Simulation summary

Within r²SCAN, Ca6AlSnO2 in Fm-3m (-1.5% biaxial strain in the (001) plane) is found to have a density of 3.138 g/cm³, a mean distance to the nearest neighbour of 2.588 Å, a shortest distance from Sn to its first shell of neighbours of 3.362 Å, a longest distance from Sn to its first shell of neighbours of 3.412 Å and a strain normal to the (001) plane of 1.445 %. Within r²SCAN, ZrNbGaC in P-6m2 is found to have a density of 7.094 g/cm³, a mean distance to the nearest neighbour of 2.397 Å, a lattice constant a of 3.219 Å, a lattice constant c of 13.87 Å and a mean distance from the Zr site to its 3 nearest neighbours of 2.277 Å. BaSrIrZn6 in P3m1 was studied in PBEsol, where its density equals 7.527 g/cm³, its mean distance to the nearest neighbour equals 2.726 Å, its lattice constant a equals 5.867 Å, its lattice constant c equals 5.991 Å and its mean distance from the Sr site to its 18 nearest neighbours equals 3.408 Å. La5Sn4 in C2/m was studied in r²SCAN, where its density equals 6.542 g/cm³, its mean distance to the nearest neighbour equals 3.179 Å, its lattice constant a equals 11.97 Å, its lattice constant b equals 4.854 Å, its lattice constant c equals 11.13 Å and its β of the conventional cell equals 113.4 °. Within r²SCAN, β-zirconium is found to have a density of 6.595 g/cm³, a lattice constant a of 3.581 Å and a mean distance from the Zr site to its 8 nearest neighbours of 3.102 Å. Measurements on it find a density of 6.44 g/cm³ (β, bcc, high-temperature phase) and a = 3.609 Å (β, cI2). ScMoN2 in Pmm2 was studied in r²SCAN, where its density equals 6.534 g/cm³, its mean distance to the nearest neighbour equals 2.167 Å, its lattice constant a equals 2.803 Å, its lattice constant b equals 2.950 Å, its lattice constant c equals 5.192 Å and its mean distance from the Sc site to its 6 nearest neighbours equals 2.257 Å. C6H12AgN2O8 in P-1 was studied in r2SCAN+D3(BJ), where its density equals 2.201 g/cm³, its mean distance to the nearest neighbour equals 1.156 Å, its lattice constant a equals 4.664 Å, its lattice constant b equals 6.431 Å, its lattice constant c equals 9.096 Å and its mean distance from the Ag site to its 4 nearest neighbours equals 2.198 Å. Na2CAs2 in I4/mmm was studied in PBEsol, where its density equals 2.225 g/cm³, its mean distance to the nearest neighbour equals 2.261 Å, its lattice constant a equals 5.910 Å, its lattice constant c equals 8.882 Å and its mean distance from the Na site to its 4 nearest neighbours equals 2.988 Å.